Computed values

| Compound | Space group | System | Functional | Remark | Result |
|---|---|---|---|---|---|
| α-Al2O3 | R-3c | C on Al's site next to La on Al's site, charge -1, atom: C with 2 O at 1.36 to 1.38 Å and 1 La at 2.93 Å, part of the defect | r²SCAN | - | ground-state Bader charge of C 1.16 e |
| reaction [Pt(NH2OH)(H2O)3]²⁺ + NH2OH ⇌ [Pt(NH2OH)2(H2O)2]²⁺ + H2O in aqueous solution | - | ligand, in any protonation state: hydroxylamine | PBE0-D3(BJ)/SMD//B3LYP-D4 with 12 explicit outer waters | the same calculation in ωB97M-V/SMD missed its lab check; the method's mean absolute error on like measurements is 3.3 log units | log K for binding at 25 °C 9.9 |
| Si(110):H with one H on every atop site | - | band of the antisymmetric Si-C stretch of CH3 bonded to Si (mixed with the rock of CH3 bonded to Si; 2 modes per cell) at the reacting site after the step Si-H* + SiMe3(NMe2) → Si-SiMe3* + HNMe2, 1.3 nm² per periodic cell | PBEsol | not checked against measurements; the product may have lower forms | out-of-plane IR intensity per cell 0.0 km/mol |
| (0001) face of wurtzite-structure ZnO after hydroxylation, carrying 5.6 OH bridges per nm² | - | surface Zn atom (bonded to 4 O; 1.2 Å below the adsorbate-free surface's top heavy atom) beside intact adsorbed pyridine, at a coverage of 0.92/nm² | r²SCAN on r²SCAN+rVV10 geometries | the slab has an unscreened polarization field; a bond of the surface opens | Bader charge on Zn in the ground state 1.31 e; Bader charge of Zn with the core hole (hole charge included) 1.88 e |
| an extra Ge atom in amorphous In2O3 | - | charge +4, mean over cells | r²SCAN | a learned potential made the glass | Bader charge of germanium (Ge) at the beginning of the diffusion hop 2.45 e; total spin moment at the initial state (IS) of the hop 0.0 μ_B; closest-atom distance from Ge at the starting site for migration 1.75 Å; lattice strain energy of the amorphous network before the migration jump 6.37 eV |
| initially bare W(110), then modified (added O: 10.6 per nm²) | - | recoil ejection of O from the surface, kick along the outward normal to the O atom, which has 3 O-W bonds to the surface and is outermost, 0.85 nm² cell at 0 K | r²SCAN | - | mean O–W anchoring bond length, pre-kick 2.06 Å; net atomic charge from Bader analysis of the O atom about to be kicked -1.01 e; mean Bader charge ⟨q_W⟩ of its bonding partners before the recoil 0.72 e |
| atomic C on the N-terminated ε-TaN(10-11) surface | - | 1.2 C atoms/nm², most stable site | r²SCAN+rVV10 on rescaled rev-vdW-DF2 geometries | the same calculation in rev-vdW-DF2 missed its lab check on pure metals | E_ad for CH4(g) → C(ad) + 2 H2(g) (E_ad < 0 exothermic) 1.90 eV |
| oxygen-modified β-Si3N4(10-10) (formerly bare, 2 N substituted by 3 O, 3.0 per nm²) | - | recoil ejection of SiO3 from the surface, Si at z_top − 1.04 Å (z_top = highest atom), SiO3 kicked as one unit along the outward normal with its shared ligands, bonded to the surface via 1 Si-N and 3 O-Si, A = 1.32 nm², T = 0 K, 27.13 eV recoil, single trajectory | r²SCAN molecular dynamics | - | highest force resisting detachment of SiO3 from the surface 12.0 eV/Å; SiO3 height relative to its initial position at maximum force 0.700 Å; SiO3 desorption angle, measured from the normal as it comes clear 35 degrees; in-plane centre-of-mass kinetic energy of the SiO3 group as it comes free 1.87 eV; ro-vibrational KE of SiO3 upon detachment from the surface 3.05 eV; total kinetic energy of the slab atoms at the moment the SiO3 comes clear 2.27 eV |
| SiO2 on Si(111) | - | O dangling bond (backed by one Si) (charge 0; spin moment 1 μB; 4.2 Å into the amorphous SiO2 from the interface; nearest its centre are O at 0.0 Å, Si at 1.6 Å and Si at 1.6 Å) in a stack | PBEsol on HSE06 geometries | atoms' shifts narrowly missed their lab check; one small model of the interface; atoms move off their sites; the defect has rebonded away from its first site | initial-state contribution to the defect-induced O 1s binding-energy shift of an atom 0.0 Å from the defect's center 0.15 eV; initial-state ΔBE(Si 2p) due to the defect (single atom, lower ΔBE of 2 site types 1.6 Å from defect center) 0.33 eV; defect-induced Si 2p BE shift without final-state effects (one atom 1.6 Å from the defect center, higher signed value of the 2 site types there) 0.48 eV; initial-state contribution to the defect-induced O 1s binding-energy shift of an atom 2.6 Å from the defect's center -0.02 eV; defect-induced O 1s XPS binding energy shift in the initial-state approximation, averaged over the 2 atoms forming the lower-valued of 2 sets located 2.7 Å from the center of the defect 0.04 eV; defect-induced O 1s BE shift without final-state effects (one atom 2.7 Å from the defect center, higher signed value of the 2 site types there) 0.12 eV |
| amorphous 2:3:1 indium-gallium-zinc oxide | - | Zn atom (neighbours O at 1.96, 1.99, 2.04 and 2.18 Å; nearest metal Ga at 2.85 Å; 5.02 Å from the defect) at an O vacancy (charge +1; the missing O was bonded to 1 In and 2 Ga; nearest metals In at 1.4 Å, Ga at 2.0 Å, Ga at 2.4 Å, In at 3.3 Å and Zn at 3.5 Å) | r²SCAN | not checked against measurements; a learned potential made the glass; the isotropic part lacks core polarization; this form is never the stable one in HSE06 | A_iso(⁶⁷Zn) 6.8 MHz; ⁶⁷Zn hyperfine principal value (smallest in magnitude) 6.4 MHz; intermediate-magnitude principal value of the ⁶⁷Zn hyperfine tensor 6.5 MHz; largest-magnitude ⁶⁷Zn A-tensor principal component 7.6 MHz |
| amorphous 3:2:1 indium-gallium-zinc oxide | - | O atom (bonded to 1 In and 2 Ga; 3.82 Å from the defect) at an O vacancy (charge 0; the missing O was bonded to 1 In and 2 Ga; nearest metals In at 1.7 Å, Ga at 1.8 Å, Ga at 2.6 Å, Ga at 3.1 Å and In at 3.8 Å) | r²SCAN | not checked against measurements; a learned potential made the glass; with the core hole its sign may differ | O 1s XPS binding energy shift (initial-state approximation) referenced to the mean of all O sites in the defect-free film 0.10 eV; initial-state O 1s core-level binding energy shift relative to the same atom in the defect-free structure 0.01 eV |
| decomposition of surface-bound POF3 to surface-bound PF2O and fluorine adatom on Pt(111) | - | - | rev-vdW-DF2 | this method missed its lab check; the saddle is mainly another motion than the bond's breaking | E_a from the adsorbed reactant 0.69 eV; E_TS − E(gas-phase reactant) 0.39 eV |
| amorphous In-Ga-Zn oxide (In:Ga:Zn = 2:1:3) | - | O atom (bonded to 3 In; 2.67 Å from the defect) at interstitial H (charge -1; as H on metal; nearest metals In at 1.9 Å, In at 2.0 Å, In at 3.0 Å, Zn at 3.5 Å and Zn at 3.6 Å) | LAK on r²SCAN geometries | such values missed their lab check; a learned potential made the glass; usually not the lowest form at this charge; includes a lasting rearrangement of the glass | ¹⁷O quadrupolar coupling constant C_Q 4.83 MHz |
| bare TiN(100) | - | surface Ti atom (bonded to 5 N, and to Ga of the adsorbate; 0.1 Å below the adsorbate-free surface's top heavy atom) beside intact adsorbed GaCl3, coverage 0.86 per nm² | r²SCAN on r²SCAN+rVV10 geometries | partly dissociated, with a bond stretched by over 18%; at best metastable, as a reacted form is lower | Bader charge on Ti in the ground state 1.81 e; Bader charge of Ti with the core hole (hole charge included) 1.43 e |
| formation of a CH3C(CH2)(CH3)N ligand from surface-bound Mo((CH3)3CN)2(N(CH3)2)2 with loss of H*, giving Mo(CH3C(CH2)(CH3)N)((CH3)3CN)(N(CH3)2)2* on Mo(321) with a 16.2 B/nm² precoverage | - | slab cell with a surface area of 1.67 nm² | optB88-vdW//rev-vdW-DF2 | the same calculation in rev-vdW-DF2 missed its lab check on clean surfaces' barriers; the barrier may be far too high, as the path may not begin at the reactant's lowest pose | E_TS − E(gas-phase reactant) -2.89 eV |
| monoclinic hafnium dioxide | P2_1/c | vacancy-Ca pair (V_O–Ca_Hf), O site with 3 Hf ligands, mean bond length 2.08 Å, net spin moment 1 μB when the charge is -1 and 0 μB when it is -2, metastable geometry at charge -2 | HISS | such barriers missed their lab check, and real ones can be far lower | classical barrier to electron trapping by the defect in charge state -1, from configuration-coordinate curves 0.00 eV; E_b (Marcus), electron capture, q = -1 0.00 eV |
| non-crystalline GeSe | - | reaction Ge-Se + HCl → Ge-Cl + H-Se of one molecule with one Ge-Se bond, a 2.43 Å bond chosen as representative, in a 104° Ge–Se–Ge bridge, with 2 Se and 1 Ge on the attacked Ge and 2 Ge on the leaving Se | r²SCAN+rVV10 | not checked against measurements; a learned potential made the glass | ΔE(free molecule + empty glass → pre-reaction complex) 0.28 eV |
| amorphous 1:1:2 indium-gallium-zinc oxide | - | O atom (bonded to 1 In, 1 Ga and 2 Zn at 1.87 to 2.16 Å), quenched structure 8, no defects | HSE06 on r²SCAN geometries | such values missed their lab check; a learned potential made the glass; the sign means little, as η is near 1 | ¹⁷O quadrupolar coupling constant C_Q 3.22 MHz |
| α-cristobalite SiO2(101) surface with 4.9 single silanol groups per nm² | - | band of the bend of CH bonded to two C and Ru (mixed with the wag of CH2 bonded to two C; the 2nd highest in wavenumber of 8 such; one mode per cell) at the reacting site after the step Ru(chd)(CO)3 → Ru(chd)(CO)2* + CO (chd = 1,3-cyclohexadiene), 1.6 nm² per periodic cell | PBEsol | such values missed their lab check in r2SCAN+rVV10; the product may have lower forms | band position (harmonic approximation) 1302 cm⁻¹ |
| gaseous Ga(CH3)2F | - | - | ωB97X-D3(BJ) | - | μ_tot 2.86 D |
| O vacancy near the interface of ZrO2/SiO2 on the (001) surface of Si | - | 0.8 Å inside a-SiO2, from interface 3, the second interface of SiO2 with ZrO2, site with 1 Si + 2 Zr neighbours | TASK | one site in one model; one charge is only metastable; a nearby site is lower; a lower state of another sort isn't counted; the same calculation in HSE06 missed its lab check | ε(0/-1) − E_VBM, Si 1.05 eV |
| palladium silicide | P-62m | vacancy-assisted Mn migration, occupying the Pd lattice site, associated with a missing Pd atom | RPBE on r²SCAN geometries | not checked against measurements; activation energies built on it missed their lab check | in-plane migration barrier, (001) plane 0.99 eV; upper-bound activation energy for migration in three dimensions 1.19 eV; maximum saddle-point energy of the dopant-moving jumps, with the lowest dopant–vacancy pair as zero 0.70 eV |
| chlorine-covered germanium (001) 2×1 surface | - | neutral S atom on Ge's site, in-plane supercell area 1.28 nm² | r²SCAN+rVV10 | this method missed its lab check; includes a rearrangement of the surface; other bonds change too | layer-9-to-top-layer segregation energy, negative values favour segregation -1.22 eV |
| the reaction CH2CHCH* → CHCHCH* + H* on Al/Cu-terminated η2-CuAl(001) (axes b < c < a) | - | - | RPBE//rev-vdW-DF2 | - | E_a from the adsorbed reactant 1.19 eV |